{"compound": "o-HfO₂", "space_group": "Pca2₁, No. 29", "system": "Ru atom occupying a Hf lattice site (Ru_Hf)", "method": "HSE06", "remark": "less sure for a partly filled d or f shell; a charge may not be stable; the carriers may be the host's own; the host's gap may be too narrow", "transition level ε(+2/+3) measured from the VBM [eV]": 0.02, "transition level ε(+2/+3) measured down from the CBM [eV]": 6.05}
{"compound": "amorphous GaZnO_x (Ga/Zn = 5/1)", "system": "O atom (bonded to 3 Ga; 2.64 Å from the defect) at interstitial H (charge +1; as a hydroxyl; nearest metals Ga at 2.4 Å, Ga at 2.6 Å, Ga at 2.6 Å, Ga at 2.8 Å and Ga at 3.4 Å)", "method": "r2SCAN", "remark": "not checked against measurements; a learned potential made the glass; includes a lasting rearrangement of the glass; without the cell's charged background, about 0.2 eV higher per unit of positive charge; with the core hole its sign may differ", "initial-state O 1s core-level shift (CLS) from the mean O binding energy in the defect-free film [eV]": 0.19, "defect-induced initial-state shift in the O 1s binding energy of the same atom [eV]": -0.07}
{"compound": "Co₂(CO)₈ on an otherwise clean Cu(111) surface", "system": "coverage 1.14 per nm², intact", "method": "r2SCAN+rVV10", "remark": "at best metastable, as a reacted form is lower in r2SCAN+rVV10", "shortest adsorbate–surface Co–Cu distance [Å]": 2.65, "shortest adsorbate–surface C–Cu distance [Å]": 1.98, "largest adsorption-induced change in Co-C bond length [Å]": 0.167, "largest Co-Co bond length change, adsorbed minus free molecule [Å]": 0.165, "largest adsorption-induced change in C-O bond length [Å]": 0.027}
{"compound": "NaTl", "space_group": "P63/mmc", "system": "r2SCAN structure", "method": "r2SCAN + Boltzmann transport with a constant mean free path", "remark": "not checked against measurements", "three-axis average of the transverse orbital MR at a field-mean free path product of 100 T nm [%]": 3.3, "three-axis average of the transverse orbital MR at a field-mean free path product of 1000 T nm [%]": 97, "longitudinal Lorentz-force magnetoresistance Δρ/ρ_0 (three-axis mean, B × mean free path = 100 T nm) [%]": 0.69, "longitudinal Lorentz-force magnetoresistance Δρ/ρ_0 (three-axis mean, B × mean free path = 1000 T nm) [%]": 7.3}